compound, symmetry, system, theory, remark, result
gas-phase ion-pair formation e⁻ + TiCl3(NHMe) → TiCl2(NHMe)⁺ + Cl⁻ + e⁻, -, -, PBE0-D3(BJ)//ωB97X-D3(BJ), not checked against measurements, thermodynamic threshold energy at 0 K 8.31 eV
"indium zinc oxide (amorphous, 1 In per 5 Zn)", -, "Zn atom (bonded to 4 O; 2.82 Å from the defect) at interstitial H (charge -1; as a hydroxyl; nearest metals Zn at 2.4 Å, Zn at 2.4 Å, Zn at 2.6 Å, Zn at 2.8 Å and Zn at 2.9 Å)", r²SCAN, "not checked against measurements; a learned potential made the glass; it may ionize in a larger cell; metals trap two of the electrons, and in HSE06 such forms are almost never as stable as charge +1; includes a lasting rearrangement of the glass; without the cell's charged background, about 0.2 eV higher per unit of positive charge; with the core hole its sign may differ", initial-state contribution to the Zn 1s binding energy shift from the average over Zn atoms in the defect-free film -0.19 eV; initial-state zinc 1s core-electron binding energy minus that of the same atom without the defect 0.12 eV
aqueous [Ru(S2O3)(H2O)5]⁺, -, "octahedral, doublet, ligand bound by 1 S; ligand, in any protonation state: thiosulfate", ωB97M-V/SMD//B3LYP-D4 with 12 explicit outer waters, -, total IAO charge of the explicit outer hydration shell 0.51 e
Si2N2O, Cmc21, "C on N's site next to a vacancy of O, charge -1, atom: C with 3 Si at 1.75 to 1.76 Å, part of the defect", PBEsol ΔSCF on r2SCAN geometries, such values missed their lab check, C 1s core-level binding energy shift relative to substitutional C on the N site in charge state -1 0.11 eV